First-principles data

La3PrSi4O5N6 (P213) was studied in HSE (remark: 4f levels left out), where its calculated band gap equals 4.73 eV.

Within r²SCAN, PbInGe4N7 (P31c) is found to have a binding energy of a hydrogen-like donor of 3.6 meV, an orbital radius of a hydrogen-like donor of 55.8 Å and a static permittivity that screens a point charge of 36.6.

orthorhombic PbHfO3 (Pbam) was studied in r²SCAN+rVV10, where its energy of formation equals -2.82 eV/atom.

Within HSE, TlAuS2 (Cmcm) is found to have a net moment of 0.00 μB/atom.